crystal & symmetry & case & theory & result \\
\hline
Lu$_6$P$_3$TeSe$_2$ & C2/m, #12 & - & DFT-LDA & near-Fermi-level density of states (DOS, window half-width ≈ 0.4 eV) 0.319 states/eV per atom \\
PdScSi & P$\bar{6}$m2, #187 & - & HSE06 hybrid DFT & near-Fermi-level density of states (DOS, window half-width ≈ 0.4 eV) 0.288 states/eV per atom; G$_{VRH}$ 64.57 GPa; polycrystalline Young's modulus (Hill) 166.4 GPa; elastic stiffness constant C$_{11}$ 265.1 GPa; elastic stiffness constant C$_{12}$ 113.9 GPa; elastic stiffness constant C$_{13}$ 78.45 GPa \\
Ge & Cmcm, #63 & - & DFT-LDA & near-Fermi-level density of states (DOS, window half-width ≈ 0.4 eV) 0.073 states/eV per atom; Γ-point frequency of the computational cell's topmost phonon branch 295.4 cm⁻¹ \\
In$_2$Mg & Cmmm, #65 & - & r2SCAN meta-GGA & near-Fermi-level density of states (DOS, window half-width ≈ 0.4 eV) 0.383 states/eV per atom; unscreened plasma energy averaged over polarisation directions 9.385 eV; ρ × λ (directional average) 8.328 10⁻¹⁶ Ω m² \\
ordered Ge$_{0.5}$Si$_{4.5}$C & Pmm2, #25 & - & r2SCAN meta-GGA & near-Fermi-level density of states (DOS, window half-width ≈ 0.4 eV) 0.043 states/eV per atom \\
SnHfSe$_2$Te$_2$ & C2/m, #12 & - & optB86b-vdW & near-Fermi-level density of states (DOS, window half-width ≈ 0.4 eV) 0.200 states/eV per atom \\
Pd$_3$Mg$_2$Sb & C2/m, #12 & - & optB88-vdW & near-Fermi-level density of states (DOS, window half-width ≈ 0.4 eV) 0.347 states/eV per atom \\
Rh$_2$RuCuTi$_8$ & I4/mmm, #139 & - & SOGGA11 & near-Fermi-level density of states (DOS, window half-width ≈ 0.4 eV) 0.834 states/eV per atom \\
Y$_6$P$_3$TeS$_2$ & C2/m, #12 & +1.12% shear strain between [100] and [010] & r2SCAN meta-GGA & near-Fermi-level density of states (DOS, window half-width ≈ 0.4 eV) 0.327 states/eV per atom; elastic strain energy 0.541 meV atom⁻¹; shear stress σ$_s$ 0.660 GPa \\
RhMo$_2$Nb$_2$Ta & I4mm, #107 & at 12 GPa & optB88-vdW & near-Fermi-level density of states (DOS, window half-width ≈ 0.4 eV) 0.675 states/eV per atom \\
Cu2CdSnSe2Te2 & Fmm2 & - & rSCAN & near-Fermi-level density of states (DOS, window half-width ≈ 0.4 eV) 0.114 states/eV per atom \\
Li2HfZnIn2 & I4mm & - & r²SCAN+SOC & near-Fermi-level density of states (DOS, window half-width ≈ 0.4 eV) 0.339 states/eV per atom; mixing energy relative to Li$_2$HfZn$_3$ and Li$_2$HfIn$_3$ in the P4/mmm structure -3.831 meV atom⁻¹ \\
Ru$_5$CoWTa & Immm, #71 & - & HSE06 hybrid DFT & near-Fermi-level density of states (DOS, window half-width ≈ 0.4 eV) 0.723 states/eV per atom; G$_{VRH}$ 163.5 GPa; polycrystalline Young's modulus (Hill) 420.1 GPa; Γ-point frequency of the computational cell's topmost phonon branch 265.9 cm⁻¹; mixing energy relative to Ta$_2$CoRu$_5$ and W$_2$CoRu$_5$ in the I4/mmm structure -3.378 meV atom⁻¹; Poisson's ratio (Voigt–Reuss–Hill average) 0.285 \\
Mo$_2$SrSiGeC & P4mm, #99 & - & HSE06 hybrid DFT & near-Fermi-level density of states (DOS, window half-width ≈ 0.4 eV) 0.281 states/eV per atom; Γ-point frequency of the computational cell's topmost phonon branch 726.6 cm⁻¹; mixing energy relative to SrMo$_2$Si$_2$C and SrMo$_2$Ge$_2$C in the P4/mmm structure -3.669 meV atom⁻¹ \\
LaSc3S4 & Pm-3m & - & r2SCAN meta-GGA & near-Fermi-level density of states (DOS, window half-width ≈ 0.4 eV) 0.623 states/eV per atom; Γ-point frequency of the computational cell's topmost phonon branch 376.2 cm⁻¹; mixing energy relative to ScS and LaS in the Fm$\bar{3}$m structure 164.0 meV atom⁻¹ \\
Ga$_2$Ta & P4/mmm, #123 & - & DFT (PBEsol) & near-Fermi-level density of states (DOS, window half-width ≈ 0.4 eV) 0.522 states/eV per atom; unscreened plasma energy averaged over polarisation directions 4.609 eV; ab-plane unscreened plasma frequency 3.262 eV; free-carrier plasma energy in the c direction 6.515 eV; ρ × λ (directional average) 13.33 10⁻¹⁶ Ω m²; product of resistivity and electron mean free path in the ab plane 22.56 10⁻¹⁶ Ω m² \\